With r²SCAN, we obtain for Sc5Pt2Au2 intermetallic [Cmce] a states at the Fermi level per eV per atom of its element (Sc 3d) of 0.98, a states at the Fermi level per eV per atom of its element (Pt 5d) of 0.12 and a states at the Fermi level per eV per atom of its element (Au 5d) of 0.064. With r2SCAN+rVV10, we obtain for Sr6PtBi2 intermetallic [P-62m] a states at the Fermi level per eV per atom of its element (Sr 4d) of 0.31, a states at the Fermi level per eV per atom of its element (Pt 5d) of 0.043, a states at the Fermi level per eV per atom of its element (Bi 6s) of 0.008 and a states at the Fermi level per eV per atom of its element (Bi 6p) of 0.11. Calculations on Ca4Rh8P7 (calcium rhodium phosphide) [P2_1/m] with r²SCAN yield a states at the Fermi level per eV per atom of its element (Ca 3d) of 0.32, a states at the Fermi level per eV per atom of its element (Rh 4d) of 0.46 and a states at the Fermi level per eV per atom of its element (P 3p) of 0.34. With r²SCAN, we obtain for ordered Ba0.5Sr0.5PtGa2 [Amm2] a states at the Fermi level per eV per atom of its element (Ba 5d) of 0.50, a states at the Fermi level per eV per atom of its element (Sr 4d) of 0.40, a states at the Fermi level per eV per atom of its element (Pt 5d) of 0.24, a states at the Fermi level per eV per atom of its element (Ga 4s) of 0.050 and a states at the Fermi level per eV per atom of its element (Ga 4p) of 0.47. Calculations on La6Au2N (lanthanum gold nitride) [P2_1/c] with r²SCAN yield a states at the Fermi level per eV per atom of its element (La 5d) of 0.94, a states at the Fermi level per eV per atom of its element (La 4f) of 0.095, a states at the Fermi level per eV per atom of its element (Au 5d) of 0.065 and a states at the Fermi level per eV per atom of its element (N 2p) of 0.093. Calculations on Yb2Ru2O7 [Fd-3m] with r²SCAN yield a states at the Fermi level per eV per atom of its element (Yb 5d) of 0.031, a states at the Fermi level per eV per atom of its element (Yb 4f) of 3.42, a states at the Fermi level per eV per atom of its element (Ru 4d) of 0.74 and a states at the Fermi level per eV per atom of its element (O 2p) of 0.14. With r2SCAN+U, we obtain for NiRhO4 [P2/m] a states at the Fermi level per eV per atom of its element (Ni 3d) of 0.34, a states at the Fermi level per eV per atom of its element (Rh 4d) of 0.73 and a states at the Fermi level per eV per atom of its element (O 2p) of 0.39. Calculations on RuAl5 intermetallic [P-62m] with r²SCAN yield a states at the Fermi level per eV per atom of its element (Ru 4d) of 0.65 and a states at the Fermi level per eV per atom of its element (Al 3p) of 0.19. With r²SCAN, we obtain for Ce2Rh2Ga [C2/c] a states at the Fermi level per eV per atom of its element (Ce 5d) of 0.61, a states at the Fermi level per eV per atom of its element (Ce 4f) of 1.67, a states at the Fermi level per eV per atom of its element (Rh 4d) of 0.32, a states at the Fermi level per eV per atom of its element (Ga 4s) of 0.033 and a states at the Fermi level per eV per atom of its element (Ga 4p) of 0.38. With r²SCAN, we obtain for YPt2Si (yttrium platinum silicide) [Pnma] a states at the Fermi level per eV per atom of its element (Y 4d) of 0.49, a states at the Fermi level per eV per atom of its element (Pt 5d) of 0.17 and a states at the Fermi level per eV per atom of its element (Si 3p) of 0.28. With r²SCAN, we obtain for La3NiAl3Ge2 (lanthanum nickel aluminum germanide) [P-62m] a states at the Fermi level per eV per atom of its element (La 5d) of 0.59, a states at the Fermi level per eV per atom of its element (La 4f) of 0.061, a states at the Fermi level per eV per atom of its element (Ni 3d) of 0.60, a states at the Fermi level per eV per atom of its element (Al 3p) of 0.25, a states at the Fermi level per eV per atom of its element (Ge 4s) of 0.019 and a states at the Fermi level per eV per atom of its element (Ge 4p) of 0.19. With r²SCAN, we obtain for Zr5AgGe3 [P63/mcm] a states at the Fermi level per eV per atom of its element (Zr 4d) of 0.57, a states at the Fermi level per eV per atom of its element (Ag 4d) of 0.026, a states at the Fermi level per eV per atom of its element (Ge 4s) of 0.013 and a states at the Fermi level per eV per atom of its element (Ge 4p) of 0.089.